Relaxed structures from a DFT study of the etch step (*N)(*O)2Si(NH2) + HF(g) → (*O)2SiF(NH2) + *NH (HF breaking the Si-N back bond) on amorphous Si2N2O with 1.7 NH2, 3.4 OH and 3.4 NH per nm²

They can include metastable forms, forms that only their symmetry keeps from distorting, and reference structures, such as a clean host or a free molecule. Many lattices were held, and may come from another functional. Learned potentials proposed many of the starting structures, and made any amorphous part.

A slab (1 F, 25 H, 38 N, 18 O and 35 Si atoms), relaxed in r2SCAN+rVV10 with the first 43 atoms held:
117
Lattice="10.922 0 0 0.0679 10.7905 0 0 0 27.5" pbc="T T F"
H 0.708 9.594 6
H 10.115 7.177 6.79
N 0.896 10.101 6.853
H 7.609 5.787 6.981
H 4.85 7.588 7.139
H 3.106 3.447 7.18
H 0.412 4.178 7.151
H 6.426 8.573 7.28
H 3.903 5.499 7.486
H 7.761 3.693 7.649
O 9.733 1.228 7.785
H 4.053 0.94 7.923
N 7.094 8.241 7.956
Si 10.594 10.637 7.956
N 2.712 3.195 8.079
Si 4.576 6.609 8.206
Si 7.427 6.565 8.23
Si 10.137 7.73 8.165
N 9.49 9.339 8.226
N 7.232 0.273 8.261
Si 1.631 9.395 8.302
H 3.095 9.39 8.338
N 7.762 3.069 8.437
Si 1.142 3.917 8.402
H 6.286 0.528 8.525
Si 8.35 1.501 8.583
N 0.922 7.84 8.628
Si 3.59 1.934 8.909
Si 7.85 9.495 8.861
N 6.018 6.035 9.082
N 8.939 6.819 9.06
N 0.775 10.541 9.269
N 3.588 7.161 9.469
O 0.424 2.97 9.571
N 1.164 5.246 9.554
Si 1.85 6.815 9.665
O 4.874 2.335 9.835
O 2.588 1.441 10.069
Si 8.107 3.356 10.133
N 8.503 1.684 10.305
N 9.365 4.446 10.44
Si 9.002 6.091 10.548
Si 0.161 4.258 10.594
Si 1.452 0.442 10.606
N 7.651 9.66 10.62
Si 6.159 5.464 10.728
N 6.688 3.829 10.953
Si 3.838 7.184 11.183
Si 7.767 0.54 11.264
Si 5.563 2.572 11.295
O 10.333 6.614 11.295
N 2.106 7.265 11.346
O 2.443 10.042 11.279
N 7.521 6.301 11.393
O 4.795 5.896 11.498
N 0.395 1.033 11.861
N 6.282 1.13 11.996
O 4.416 8.384 12.118
Si 1.807 8.784 12.075
N 0.135 9.11 12.114
O 4.588 3.397 12.277
N 0.435 4.025 12.308
Si 7.952 9.211 12.34
N 8.793 10.728 12.549
Si 10.417 7.639 12.566
Si 10.458 10.619 12.704
Si 0.831 2.406 12.817
Si 7.994 6.391 13.035
N 8.813 7.902 12.982
N 2.456 2.195 13.19
Si 5.948 0.218 13.494
N 6.645 9.348 13.459
Si 3.631 3.384 13.552
Si 4.026 8.982 13.641
Si 10.779 5.076 13.683
N 9.028 5.165 13.747
N 0.39 6.742 13.695
N 2.345 8.68 13.712
N 4.34 10.69 13.743
O 3.113 4.814 14.099
O 10.927 2.172 14.228
Si 3.24 1.129 14.338
N 6.9 6.408 14.333
O 10.708 10.512 14.343
O 6.656 1.032 14.73
Si 6.466 8.086 14.736
N 4.303 2.431 14.801
Si 1.407 7.676 14.763
N 4.792 8.192 14.933
Si 7.898 5.14 15.085
Si 0.367 0.928 15.235
N 0.575 4.573 15.162
O 7.18 3.686 15.303
H 4.247 7.464 15.392
N 2.048 0.675 15.458
H 0.273 3.677 15.516
Si 2.207 5.007 15.471
H 10.858 9.153 15.465
H 4.271 2.78 15.747
Si 6.844 2.185 15.832
N 2.361 6.669 15.783
O 0.518 8.486 15.868
O 7.351 8.493 16.049
H 2.328 10.745 16.14
H 7.848 7.746 16.423
N 8.559 5.686 16.568
H 9.547 5.92 16.552
O 10.678 1.158 16.691
H 9.69 1.374 16.707
H 7.976 0.493 16.831
N 8.096 1.507 16.831
O 2.768 4.17 16.755
H 2.214 6.918 16.756
H 2.376 3.312 16.948
F 5.713 2.38 16.959
H 8.335 5.198 17.424
H 8.021 1.806 17.798

A slab (1 F, 25 H, 38 N, 18 O and 35 Si atoms), relaxed in r2SCAN+rVV10 with the first 43 atoms held:
117
Lattice="10.922 0 0 0.0679 10.7905 0 0 0 27.5" pbc="T T F"
H 0.708 9.594 6
H 10.115 7.177 6.79
N 0.896 10.101 6.853
H 7.609 5.787 6.981
H 4.85 7.588 7.139
H 3.106 3.447 7.18
H 0.412 4.178 7.151
H 6.426 8.573 7.28
H 3.903 5.499 7.486
H 7.761 3.693 7.649
O 9.733 1.228 7.785
H 4.053 0.94 7.923
N 7.094 8.241 7.956
Si 10.594 10.637 7.956
N 2.712 3.195 8.079
Si 4.576 6.609 8.206
Si 7.427 6.565 8.23
Si 10.137 7.73 8.165
N 9.49 9.339 8.226
N 7.232 0.273 8.261
Si 1.631 9.395 8.302
H 3.095 9.39 8.338
N 7.762 3.069 8.437
Si 1.142 3.917 8.402
H 6.286 0.528 8.525
Si 8.35 1.501 8.583
N 0.922 7.84 8.628
Si 3.59 1.934 8.909
Si 7.85 9.495 8.861
N 6.018 6.035 9.082
N 8.939 6.819 9.06
N 0.775 10.541 9.269
N 3.588 7.161 9.469
O 0.424 2.97 9.571
N 1.164 5.246 9.554
Si 1.85 6.815 9.665
O 4.874 2.335 9.835
O 2.588 1.441 10.069
Si 8.107 3.356 10.133
N 8.503 1.684 10.305
N 9.365 4.446 10.44
Si 9.002 6.091 10.548
Si 0.161 4.258 10.594
Si 1.462 0.437 10.605
N 7.654 9.645 10.605
Si 6.162 5.46 10.729
N 6.682 3.822 10.955
Si 7.764 0.526 11.238
Si 3.832 7.161 11.185
Si 5.563 2.56 11.304
O 10.344 6.605 11.278
N 2.102 7.251 11.347
O 2.461 10.028 11.252
N 7.522 6.305 11.389
O 4.784 5.864 11.493
N 0.452 1.041 11.892
N 6.258 1.083 11.934
O 4.397 8.355 12.134
Si 1.809 8.782 12.055
N 0.138 9.11 12.063
N 0.44 4.019 12.321
Si 7.967 9.202 12.314
O 4.657 3.327 12.408
Si 10.432 7.638 12.538
N 8.8 10.724 12.516
Si 10.465 10.616 12.669
Si 0.858 2.42 12.872
Si 8.012 6.41 13.029
N 8.836 7.909 12.964
N 2.478 2.23 13.349
Si 5.93 0.157 13.417
N 6.64 9.316 13.408
Si 3.986 8.958 13.649
Si 3.709 3.353 13.701
N 8.997 5.145 13.744
Si 10.764 5.071 13.707
N 0.372 6.74 13.688
N 2.306 8.693 13.704
N 4.32 10.665 13.728
O 10.917 2.155 14.26
O 3.228 4.783 14.259
N 6.887 6.443 14.292
O 10.693 10.48 14.299
Si 3.242 1.079 14.402
O 6.643 1.008 14.624
Si 6.45 8.09 14.706
Si 1.356 7.699 14.761
O 6.723 3.744 14.856
N 4.778 8.195 14.935
N 4.372 2.351 14.983
Si 7.72 5.033 14.966
Si 0.326 0.873 15.222
N 0.619 4.577 15.16
Si 6.077 2.334 15.367
H 4.241 7.466 15.403
N 2.004 0.636 15.489
H 10.733 9.109 15.464
H 0.309 3.71 15.574
Si 2.227 5.061 15.56
N 2.337 6.741 15.777
O 0.443 8.492 15.86
O 7.343 8.541 16.002
H 2.213 0.002 16.254
H 7.746 7.816 16.492
H 3.866 2.179 16.588
N 8.286 5.183 16.557
H 9.558 0.939 16.674
O 10.52 0.988 16.66
H 9.235 5.509 16.692
H 2.213 7.002 16.75
N 6.498 2.154 17.01
O 2.706 4.449 16.968
H 2.769 3.521 17.236
H 8.06 4.457 17.223
H 6.422 1.212 17.374
F 3.577 2.033 17.506
H 6.08 2.785 17.681

A slab (1 F, 25 H, 38 N, 18 O and 35 Si atoms), relaxed in r2SCAN+rVV10 with the first 43 atoms held:
117
Lattice="10.922 0 0 0.0679 10.7905 0 0 0 27.5" pbc="T T F"
H 0.708 9.594 6
H 10.115 7.177 6.79
N 0.896 10.101 6.853
H 7.609 5.787 6.981
H 4.85 7.588 7.139
H 3.106 3.447 7.18
H 0.412 4.178 7.151
H 6.426 8.573 7.28
H 3.903 5.499 7.486
H 7.761 3.693 7.649
O 9.733 1.228 7.785
H 4.053 0.94 7.923
N 7.094 8.241 7.956
Si 10.594 10.637 7.956
N 2.712 3.195 8.079
Si 4.576 6.609 8.206
Si 7.427 6.565 8.23
Si 10.137 7.73 8.165
N 9.49 9.339 8.226
N 7.232 0.273 8.261
Si 1.631 9.395 8.302
H 3.095 9.39 8.338
N 7.762 3.069 8.437
Si 1.142 3.917 8.402
H 6.286 0.528 8.525
Si 8.35 1.501 8.583
N 0.922 7.84 8.628
Si 3.59 1.934 8.909
Si 7.85 9.495 8.861
N 6.018 6.035 9.082
N 8.939 6.819 9.06
N 0.775 10.541 9.269
N 3.588 7.161 9.469
O 0.424 2.97 9.571
N 1.164 5.246 9.554
Si 1.85 6.815 9.665
O 4.874 2.335 9.835
O 2.588 1.441 10.069
Si 8.107 3.356 10.133
N 8.503 1.684 10.305
N 9.365 4.446 10.44
Si 9.002 6.091 10.548
Si 0.161 4.258 10.594
Si 1.457 0.44 10.607
N 7.652 9.656 10.613
Si 6.162 5.464 10.728
N 6.687 3.827 10.955
Si 3.834 7.176 11.19
Si 7.765 0.535 11.253
Si 5.572 2.561 11.286
O 10.336 6.603 11.295
N 2.102 7.254 11.349
O 2.449 10.034 11.269
N 7.523 6.306 11.384
O 4.794 5.887 11.497
N 0.428 1.04 11.881
N 6.264 1.104 11.96
O 4.388 8.373 12.146
Si 1.802 8.779 12.064
N 0.131 9.104 12.066
O 4.596 3.355 12.293
N 0.409 4.021 12.327
Si 7.953 9.215 12.331
N 8.797 10.731 12.536
Si 10.416 7.64 12.552
Si 10.463 10.61 12.673
Si 0.82 2.416 12.865
Si 7.988 6.415 13.029
N 8.817 7.914 12.972
N 2.439 2.235 13.324
N 6.63 9.347 13.431
Si 5.918 0.191 13.453
Si 3.672 3.375 13.587
Si 10.732 5.076 13.715
N 0.357 6.744 13.709
N 2.304 8.685 13.716
Si 3.982 8.985 13.663
N 4.3 10.697 13.748
N 8.972 5.166 13.779
O 3.167 4.836 14.062
O 10.891 2.146 14.264
N 6.828 6.452 14.254
O 10.731 10.461 14.298
Si 3.235 1.135 14.414
O 6.586 1.045 14.683
Si 6.441 8.101 14.714
Si 1.366 7.688 14.773
N 4.342 2.444 14.894
O 6.732 3.763 14.901
Si 7.676 5.086 14.993
N 4.771 8.235 14.961
Si 0.321 0.87 15.228
N 0.615 4.565 15.157
Si 6.003 2.389 15.399
Si 2.247 5.039 15.419
H 4.253 7.495 15.429
N 2.007 0.691 15.523
H 0.355 3.659 15.518
H 10.757 9.079 15.545
N 2.35 6.69 15.776
O 0.5 8.479 15.911
O 7.366 8.475 16.007
H 2.28 10.772 16.22
H 3.32 3.34 16.32
H 7.774 7.7 16.422
N 8.263 5.401 16.556
H 9.534 0.882 16.658
O 10.494 0.957 16.657
O 2.927 4.179 16.656
H 9.265 5.447 16.688
H 2.186 6.918 16.753
N 6.294 2.209 17.06
H 4.331 4.817 17.125
F 5.234 5.088 17.315
H 7.797 5.003 17.358
H 6.186 1.302 17.488
H 6.043 2.957 17.692
